Simulation summary

Compound & Space group & System & Functional & Remark & Result \\
\hline
Sr₂SiGeF₂ & #8 & - & AM05 & doubtful: it includes the strain energy of another functional's geometry & SrGeF–SrSiF mixing energy (R3̄m endmembers as reference) 6.067 meV/atom \\
Ca₃RhIn₃Ge₂ & - & film, in (101̄0) orientation,, thickness t ≈ 13 Å (ordered-cell indices), Sr substitution at the outermost Ca sites & optPBE-vdW & - & N(E) within ~0.2 eV of EF 0.649 states/eV per atom \\
MgPdAuZn₅ & #12 & - & r²SCAN+SOC & doubtful: it includes the strain energy of another functional's geometry & MgPd₂Zn₅–MgAu₂Zn₅ mixing energy (Immm endmembers as reference) 6.463 meV/atom \\
In₄P₃Sb & #25 & neutral v_{P} (site 2 of 2), 32-atom cell, chemical potentials of the pure elements & r²SCAN & - & defect formation enthalpy ΔHf 2.73 eV \\
Hf₃TaNi₂(110) surface & #42 & 6.6 Å thick film & r²SCAN+rVV10 & - & electron work function 3.96 eV \\
D03 Mn₃Si & - & Ge_{Si}, sublattice concentration 1/8 & r²SCAN+rVV10 & doubtful: the cells may be in different spin or electronic states, so their differences needn't come from the stated change & N(E) within ~0.4 eV of EF 0.672 states/eV per atom; spin polarization ratio near the Fermi energy 30.05 %; total magnetization of the cell 56.4 μ_B; maximum local spin moment 3.128 μ_B \\
ZrIrCuAl & F-43m & (110) surface, 4.4 Å film & PET-OMat-S (machine-learned potential) & - & γ_surf 1.37 J/m2 \\
W₄S₇Te & #6 & Cl_{S} (site 7 of 7), sublattice concentration 1/28 & HSE06+D3(BJ) & doubtful: it includes the strain energy of another functional's geometry & substitution energy 1.70 eV \\